bare (0001) face of ruthenium, reaction HfI4 → HfI3* + I* at a full inhibitor layer of pyridine (bound by pyridine → pyridine*; 2.5 per nm²), less one molecule per cell,, 1.57 nm² periodic slab model / r²SCAN+rVV10 (remark: other bonds change too; the inhibitors move aside, over an unknown barrier) / transition-state Bader charge of the reacting Ru atom 0.01 e / transition-state Bader charge of the reacting Hf atom 1.68 e / transition-state Bader charge of the reacting I atom -0.36 e